HSE06 on r2SCAN+rVV10 geometries predicts that wurtzite Al₀.₇₅Sc₀.₂₅N alloyed with Zn and Si at 8.33% and 8.33% of the cation sites, respectively (fully relaxed, one Al₂₈Sc₁₂Si₄Zn₄N₄₈ SQS, uniform switching through the layered hexagonal (P6_3/mmc) structure) (remark: not checked against measurements) has a ferroelectric switching barrier of 153.3 meV per formula unit.
LDA gives wurtzite ZnO alloyed with Be at 25% of the cation sites (fully relaxed, one Zn₃₆Be₁₂O₄₈ SQS, uniform switching through the layered hexagonal (P6_3/mmc) structure) (remark: not checked against measurements) a ferroelectric switching barrier of 196.9 meV per formula unit, an E_reversed − E_initial (dopants fixed in place) of -2.7 meV per formula unit and a ½ΔP on switching, c-axis component of 95.5 μC/cm2.
PBEsol gives wurtzite GaN with Lu on 50% of the cation sites (stress-free, one quasi-random Ga24Lu24N48 cell, lowest unconstrained path found for polarization reversal in 48 formula units) (remark: not checked against measurements) a ferroelectric switching barrier of 54.2 meV per formula unit.
HSE06 on r2SCAN+rVV10 geometries predicts that HfO₂ in the polar orthorhombic Pca2_1 structure with Gd replacing 6.25% and Si replacing 3.12% of the cations, charge-balanced by vacancies on 1.56% of the O sites (fully relaxed, one Hf₂₉Gd₂SiO₆₃ SQS, uniform switching through the tetragonal P4_2/nmc structure) (remark: not checked against measurements) has a ferroelectric switching barrier of 52.3 meV per formula unit.
HSE06 on r2SCAN+rVV10 geometries gives wurtzite AlN with Mg on 16.7% of the cation sites and V on 8.33% of the cation sites (stress-free, one quasi-random Al36Mg8V4N48 cell, uniform polarization reversal through the layered hexagonal structure) (remark: not checked against measurements) a ferroelectric switching barrier of 155.8 meV per formula unit.
HSE06 on r2SCAN+rVV10 geometries predicts that polar orthorhombic ZrO₂ with Ce substituting for 6.25% of the cations (+1% biaxially strained (001) film, disorder represented by a single Zr₃₀Ce₂O₆₄ SQS, concerted polarization flip, polar and spacer layers exchanging roles) (remark: not checked against measurements) has a ferroelectric switching barrier of 33.0 meV per formula unit.
LDA predicts that wurtzite GaN alloyed with Zn and Si at 16.7% and 16.7% of the cation sites, respectively (fully relaxed, one Ga₃₂Zn₈Si₈N₄₈ SQS, uniform switching through the layered hexagonal (P6_3/mmc) structure) (remark: not checked against measurements) has a ferroelectric switching barrier of 466.2 meV per formula unit, an E_reversed − E_initial (dopants fixed in place) of 1.8 meV per formula unit and a ½ΔP on switching, c-axis component of 139.7 μC/cm2.
r2SCAN+rVV10 predicts that polar orthorhombic (Pca21) HfO2 with Ba on 6.25% of the cation sites and compensating vacancies on 3.12% of the O sites (stress-free, one quasi-random Hf30Ba2O62 cell, lowest unconstrained path found for polarization reversal in 32 formula units) (remark: not checked against measurements) has a ferroelectric switching barrier of 23.8 meV per formula unit.